Calculated properties

Task: estimate the r2SCANh result for diamond (C).
Answer: ω_max(Γ) with LO-TO splitting 1351 cm-1
In the lab, C (Fd-3m) shows a zone-centre LO phonon of 39.9 THz (diamond, degenerate LO-TO mode).

Q: What does r2SCAN+D4 give for K₃GdF₆ (P2₁/c, No. 14) (remark: with HSE06's ε∞)?
A: The ω_max(Γ) with LO-TO splitting is 461 cm-1.

Task: estimate the LAK result for 211 MAX phase Nb₂AlC (remark: the same as without the splitting, since it is a metal in LAK).
Answer: ω_max(Γ) with LO-TO splitting 619 cm-1

Q: What does rVV10 give for orthorhombic PdSe₂ (remark: the same as without the splitting, since it is a metal in rVV10)?
A: The ω_max(Γ) with LO-TO splitting is 235 cm-1.